Crystal & Space group & Method & Remark & Electron mean free path at 295 K, as ρλ over the phonon-limited resistivity (along a) [nm] & Electron mean free path at 295 K, as ρλ over the phonon-limited resistivity (along c) [nm] & Current-weighted electron mean free path at 295 K (along a) [nm] & Current-weighted electron mean free path at 295 K (along c) [nm] \\
\hline
alpha-tungsten monoboride & #141 & r2SCAN + Boltzmann transport & this method missed its lab check & 6.95 & 7.80 & 7.61 & 8.18 \\